First-principles data

PBEsol run on otherwise H-covered Si(001)-2×1, band of the Ge-H stretch of GeH bonded to Ge and two Si (one mode per cell) at the reacting site after the step SiH4(g) → SiH3* + H* (at the two atoms of one dimer (bare Ge and bare Ge)), 2.4 nm² cell (remark: not checked against measurements; the product may have lower forms) finished: integrated IR absorption intensity per cell, polarised along the surface normal = 18 km/mol
PBEsol run on a-SiO₂ terminated by OH at an areal density of 4.1 nm⁻², band of the antisymmetric C-H stretch of CH3 bonded to Si (4 modes per cell) at the reacting site before the step O-H* + O-SiMe2(NMe2)* → (O)2SiMe2* + HNMe2 (earlier: SiMe2(NMe2)2 binds at O-H and loses NMe2 as HNMe2), 1.5 nm² supercell (remark: not checked against measurements; one small patch, and a learned potential made the glass) finished: integrated IR absorption intensity per cell, polarised along the surface normal = 4.2 km/mol